Calculated properties

According to r2SCAN meta-GGA, lithium at the hafnium position (Li_Hf) in monoclinic HfO₂ (space group P2₁/c, #14) (charge -3, C1 symmetry, atom: the defect's Li, with 4 O as neighbours) has a single-atom (Einstein) wavenumber (stiffest axis, with all other atoms held) of 401 cm-1, a single-atom (Einstein) wavenumber (middle axis, with all other atoms held) of 297 cm-1 and a single-atom (Einstein) wavenumber (softest axis, with all other atoms held) of 242 cm-1.